Computed values

Task: estimate the r2SCAN meta-GGA result for tetragonal Ti₂Ni₉Ru (P4/mmm, #123).
Answer: NN Ni–Ni separation 2.52 Å, nearest-neighbour bond length d(Ti–Ni) 2.52 Å and nearest-neighbour bond length d(Ni–Ru) 2.53 Å

Task: estimate the r2SCAN meta-GGA result for orthorhombic CrCoAs (Pnma, #62).
Answer: nearest-neighbour bond length d(Co–As) 2.32 Å and nearest-neighbour bond length d(Cr–As) 2.57 Å

Q: What does r2SCAN meta-GGA give for cubic ZrNiPdGa (F4̄3m, #216)?
A: The nearest-neighbour bond length d(Ni–Ga) is 2.71 Å, the nearest-neighbour bond length d(Zr–Ni) is 2.71 Å and the nearest-neighbour bond length d(Zr–Pd) is 2.71 Å.

Task: estimate the r2SCAN+rVV10 result for triclinic C₁₆H₂₄Br₂O₈ (P1̄, #2).
Answer: nearest-neighbour bond length d(H–O) 0.98 Å, nearest-neighbour bond length d(C–H) 1.09 Å, nearest-neighbour bond length d(C–O) 1.22 Å, NN C–C separation 1.39 Å and nearest-neighbour bond length d(C–Br) 1.89 Å

Task: estimate the r2SCAN meta-GGA result for Ba6NiAg2 (P21/c).
Answer: nearest-neighbour bond length d(Ba–Ni) 3.01 Å and nearest-neighbour bond length d(Ba–Ag) 3.42 Å

Q: What does r2SCAN meta-GGA give for hexagonal MgPtZn (P6̄m2, #187)?
A: The nearest-neighbour bond length d(Pt–Zn) is 2.51 Å and the NN Mg–Mg separation is 2.89 Å.

Task: estimate the r2SCAN meta-GGA result for orthorhombic Pd₂PtAl₂ (Cmc2₁, #36).
Answer: nearest-neighbour bond length d(Pd–Al) 2.51 Å and nearest-neighbour bond length d(Pt–Al) 2.57 Å

Q: What does r2SCAN meta-GGA give for rhombohedral Na₄Pm₃SmS₈ (R3̄m, #166)?
A: The nearest-neighbour bond length d(Sm–S) is 2.81 Å, the nearest-neighbour bond length d(Pm–S) is 2.82 Å and the nearest-neighbour bond length d(Na–S) is 2.94 Å.

Task: estimate the r2SCAN meta-GGA result for tetragonal La₂MgAg₃Zn₄ (P4̄m2, #115).
Answer: nearest-neighbour bond length d(Ag–Zn) 2.62 Å, nearest-neighbour bond length d(Mg–Zn) 2.73 Å and nearest-neighbour bond length d(La–Ag) 3.26 Å

Task: estimate the r2SCAN meta-GGA result for rhombohedral Cs₂Ce(BO₃)₂ (R3̄m, #166).
Answer: nearest-neighbour bond length d(B–O) 1.38 Å, nearest-neighbour bond length d(Ce–O) 2.26 Å and nearest-neighbour bond length d(Cs–O) 3.05 Å

Task: estimate the r2SCAN+rVV10 result for monoclinic K₃Sr₂US₆ (C2/m, #12).
Answer: nearest-neighbour bond length d(U–S) 2.65 Å, nearest-neighbour bond length d(Sr–S) 2.97 Å and nearest-neighbour bond length d(K–S) 3.13 Å

Q: What does r2SCAN meta-GGA give for ScHf3N2 (P-3m1)?
A: The nearest-neighbour bond length d(Hf–N) is 2.24 Å and the nearest-neighbour bond length d(Sc–N) is 2.26 Å.

Q: What does r2SCAN+rVV10 give for orthorhombic Cs₄AuI₃ (Cmmm, #65)?
A: The nearest-neighbour bond length d(Cs–Au) is 3.68 Å and the nearest-neighbour bond length d(Cs–I) is 3.78 Å.

Task: estimate the r2SCAN meta-GGA result for orthorhombic Sc₃OsO (Cmcm, #63).
Answer: nearest-neighbour bond length d(Sc–O) 2.17 Å and nearest-neighbour bond length d(Sc–Os) 2.70 Å

Task: estimate the r2SCAN+rVV10 result for monoclinic Ba₂UCu₂As₄ (C2/m, #12).
Answer: nearest-neighbour bond length d(Cu–As) 2.46 Å, nearest-neighbour bond length d(U–As) 2.83 Å and nearest-neighbour bond length d(Ba–As) 3.30 Å

Q: What does r2SCAN meta-GGA give for tetragonal GdMo₄C₄ (I4/m, #87)?
A: The nearest-neighbour bond length d(Mo–C) is 2.04 Å and the nearest-neighbour bond length d(Gd–C) is 2.68 Å.

Task: estimate the r2SCAN meta-GGA result for orthorhombic ScPdAu (Cmcm, #63).
Answer: nearest-neighbour bond length d(Sc–Au) 2.72 Å and NN Pd–Pd separation 2.78 Å

Task: estimate the r2SCAN meta-GGA result for NiH (Fm-3m).
Answer: nearest-neighbour bond length d(Ni–H) 1.84 Å

Task: estimate the r2SCAN meta-GGA result for hexagonal Sr₃Te₂O₉ (P6₃/mmc, #194).
Answer: nearest-neighbour bond length d(Te–O) 1.86 Å and nearest-neighbour bond length d(Sr–O) 2.57 Å

Task: estimate the r2SCAN+U result for triclinic Zn₂Mn(AsO₄)₂ (P1̄, #2).
Answer: nearest-neighbour bond length d(As–O) 1.68 Å, nearest-neighbour bond length d(Zn–O) 1.99 Å and nearest-neighbour bond length d(Mn–O) 2.05 Å

Q: What does r2SCAN+U give for monoclinic Zn₂Cr₂O₇ (C2/c, #15)?
A: The nearest-neighbour bond length d(Cr–O) is 1.64 Å and the nearest-neighbour bond length d(Zn–O) is 1.95 Å.

Task: estimate the r2SCAN+rVV10 result for antifluorite potassium chloroplatinate (Fm3̄m, #225).
Answer: nearest-neighbour bond length d(Pt–Cl) 2.33 Å and nearest-neighbour bond length d(K–Cl) 3.42 Å

Task: estimate the r2SCAN meta-GGA result for Y5Au4Zn (P4/mmm).
Answer: nearest-neighbour bond length d(Y–Au) 3.08 Å and nearest-neighbour bond length d(Y–Zn) 3.09 Å

Task: estimate the r2SCAN meta-GGA result for monoclinic ordered Sr₀.₈Ca₀.₂ (C2/m, #12).
Answer: nearest-neighbour bond length d(Sr–Ca) 4.15 Å

Q: What does r2SCAN+rVV10 give for triclinic C₁₀H₁₂Cl₄CoN₂ (P1̄, #2)?
A: The nearest-neighbour bond length d(N–H) is 1.03 Å, the nearest-neighbour bond length d(H–C) is 1.08 Å and the nearest-neighbour bond length d(Co–Cl) is 2.25 Å.

Q: What does r2SCAN meta-GGA give for tetragonal Ni₂IrGa (P4/mmm, #123)?
A: The nearest-neighbour bond length d(Ir–Ga) is 2.55 Å and the NN Ni–Ni separation is 2.55 Å.

Task: estimate the r2SCAN meta-GGA result for tetragonal Mg₂In₈Bi (P4/mmm, #123).
Answer: nearest-neighbour bond length d(Mg–In) 3.21 Å, NN In–In separation 3.22 Å and nearest-neighbour bond length d(In–Bi) 3.26 Å

Task: estimate the r2SCAN+U result for trigonal Ta₂VO₆ (P3̄1m, #162).
Answer: nearest-neighbour bond length d(Ta–O) 1.99 Å and nearest-neighbour bond length d(V–O) 2.20 Å

Q: What does r2SCAN meta-GGA give for tetragonal Gd₂VZnAs₂O₂ (P4̄m2, #115)?
A: The nearest-neighbour bond length d(Gd–O) is 2.28 Å, the nearest-neighbour bond length d(V–As) is 2.54 Å and the nearest-neighbour bond length d(Zn–As) is 2.54 Å.

Task: estimate the r2SCAN meta-GGA result for orthorhombic TaW₄Mo₃ (Pmmm, #47).
Answer: nearest-neighbour bond length d(W–Mo) 2.71 Å and nearest-neighbour bond length d(Ta–W) 2.75 Å

Q: What does r2SCAN meta-GGA give for triclinic K₂CeCuF₈ (P1̄, #2)?
A: The nearest-neighbour bond length d(Cu–F) is 1.84 Å, the nearest-neighbour bond length d(Ce–F) is 2.13 Å and the nearest-neighbour bond length d(K–F) is 2.56 Å.

Task: estimate the r2SCAN meta-GGA result for orthorhombic Dy₃NS₃ (Pnma, #62).
Answer: nearest-neighbour bond length d(Dy–N) 2.17 Å and nearest-neighbour bond length d(Dy–S) 2.71 Å